[MS0] ScIrBi (space group F-43m), neutral argon interstitial defect, 24 atoms per supercell: density of states within about 0.4 eV of the Fermi level = 0.702 states/eV per atom
[vdW-DF] MgLa2 (space group Cmcm): density of states within about 0.2 eV of the Fermi level = 1.234 states/eV per atom
[LDA] Pb3Cd5S6Te2 (space group Cm), neutral Cd vacancy (site 4 of 5), 32-atom cell, from the pure elements (remark: doubtful: it includes the strain energy of another functional's geometry): formation energy = 1.69 eV
[r2SCAN+rVV10] Co3Si (space group P63/mmc), tungsten atom occupying a cobalt lattice site, 1/18 substitution: substitution energy = 0.49 eV
[HSE] Tl3BS3 (space group P21/m): calculated widest gap near the Fermi level = 1.657 eV, calculated gap between filled and empty levels = 1.657 eV
[HSE] Ba2NiGe (space group R3m), neutral Ni vacancy, 28-atom cell: density of states within about 0.4 eV of the Fermi level = 0.545 states/eV per atom
[r²SCAN] ZrTi5C6 (space group P-3m1), neutral titanium vacancy (site 2 of 3), 48-atom supercell, referenced to the pure elements (remark: doubtful: the cell's symmetry or starting geometry may have kept it from a lower structure): formation energy = 9.68 eV
[vdW-DF-cx] CaYZn4 (space group Immm), neutral yttrium vacancy, 24-atom supercell, referenced to the pure elements (remark: doubtful: it includes the strain energy of another functional's geometry): formation energy = 4.03 eV
[HSE] MnPd4Ni4 (space group I4/mmm) (remark: doubtful: it includes the strain energy of another functional's geometry): formation energy = -0.27 eV per atom
[HISS] Nb2Ni (space group I4/mcm), (100) surface, 12.3 Å film: density of states within about 0.2 eV of the Fermi level = 0.748 states/eV per atom
[GGA-PBEsol] Mg3La4Ag (space group P4/mmm): lattice constant a = 3.893 Å, lattice constant c = 15.25 Å
[HSE] WMo5N6 (space group R32), neutral Mo vacancy (site 3 of 3), 48-atom cell: density of states within about 0.4 eV of the Fermi level = 0.406 states/eV per atom
[HSE] La3CrAl3Ge2 (space group P-62m), (10-10) surface, 18.6 Å film: work function = 2.55 eV
[HISS] Sr2CoTcO6 (space group I4/m), (100) surface plane, 8.2 Å thin film (remark: not the ground state; doubtful: this k-mesh is coarse for a metal): ionization potential = 6.14 eV
[TASK] Cu2In2Sb (space group C2/m), (100) surface plane, 4.3 Å thin film: work function = 4.54 eV
[r²SCAN] Nb4Ru5Ir (space group P-1), (100) surface plane, 8.9 Å thin film: work function = 4.17 eV
[r²SCAN] ZrPd2In (space group P4/mmm): volume = 18.4 Å³ per atom
[rev-vdW-DF2] ordered W0.5Mo0.5Te2 (space group P-6m2), iodine atom occupying a tellurium lattice site (next to 3 Mo), 1/16 substitution: calculated widest gap near the Fermi level = 0.530 eV, calculated gap between filled and empty levels = 0.000 eV
[r2SCAN+rVV10] Ba2TiTaO6 (space group Fm-3m), hafnium atom occupying a tantalum lattice site, 1/4 substitution: density of states within about 0.4 eV of the Fermi level = 0.214 states/eV per atom
[GW (G0W0@r2SCAN)] Na4FeO3 (space group Cc): calculated widest gap near the Fermi level = 1.341 eV, calculated gap between filled and empty levels = 1.341 eV
[r2SCAN+D3(BJ)] CaYRhPd (space group F-43m), neutral antisite palladium on the calcium sublattice, 32-atom supercell, referenced to the pure elements: formation energy = 0.79 eV
[HSE06+BSE] ZnAlNO (space group Pca21): reflectance at 589 nm = 12.89 %, refractive index at 589 nm = 2.120
[optB86b-vdW] MgCd6HgTe8 (space group P1), neutral tellurium vacancy (site 1 of 8), 32 atoms per supercell: calculated widest gap near the Fermi level = 0.760 eV, calculated gap between filled and empty levels = 0.760 eV
[GFN1-xTB (tight binding)] Ge2SiC (space group R3m), sulfur atom occupying a carbon lattice site, with 14.3% sulfur (remark: doubtful: it relaxed to a cell whose proportions differ from the given one's by over 8%): density of states within about 0.4 eV of the Fermi level = 0.349 states/eV per atom
[GGA-PBEsol] InBr (space group Cmcm), Zn substituting for In, 1 in 12: calculated gap between filled and empty levels = 0.000 eV
[GGA-PBEsol] CsSrTeF (space group P4/nmm) (remark: doubtful): mean electronic relative permittivity = 5.172, long-wavelength refractive index (mean over directions) = 2.274
[GGA-PBEsol] SrPt2In2 (space group P-1), Ga substituting for In (4-fold site), 1 in 12: density of states within about 0.4 eV of the Fermi level = 0.474 states/eV per atom
[GGA-PBEsol] Ir7Co (space group Fm-3m), Mn substituting for Co, 1 in 4 (remark: doubtful): substitution energy = -1.29 eV
[v2-sregTM] Y2PdGa7 (space group P4mm), neutral native gallium interstitial, 30 atoms per supercell: density of states within about 0.4 eV of the Fermi level = 0.353 states/eV per atom
[CAM-B3LYP] Li6TaNb4VCo6Al6 (space group P1): calculated band gap = 2.96 eV
[TM] InCuGa2O4 (space group C2/m), neutral In vacancy, 32-atom cell: density of states within about 0.4 eV of the Fermi level = 0.103 states/eV per atom
[SOGGA] Mg3Ir2PdIn3, slab cut parallel to the (10-10) plane, thickness ≈ 13 Å, indices referred to the ordered cell: density of states within about 0.2 eV of the Fermi level = 0.428 states/eV per atom